At the PBEsol ΔSCF on r²SCAN+rVV10 geometries level, a surface Ir atom (bonded to 9 Ir, and to Cl of the adsorbate; 0.1 Å above the adsorbate-free surface's top heavy atom; one of 2 alike) beside intact adsorbed MoCl5 on bare Ir(111) (coverage 0.98 per nm²) (remark: its lab check passed, but had no case like this; may be in another magnetic state) shows an E_B(Ir 4f7/2) (E_F = 0, calibrated to one experimental line) of 60.56 eV and an Ir 4f7/2 binding energy shift relative to the substrate peak of -0.25 eV.